Computed values

* Ta3ScO9 in C2/c: DFT-HSE06 calculated band gap 5.40 eV
* yttrium fluoroselenide(150) surface in Cmcm: DFT-r2SCAN surface energy 0.53 J/m²
* Mo3Ti(112) surface in Immm: the study of adsorption in HSE06 (starting from r2SCAN's structures) adsorption energy of H by HSE06 -1.04 eV
* Th3AsN3 in R-3: r2SCAN+rVV10 net magnetic moment 0.00 μB per atom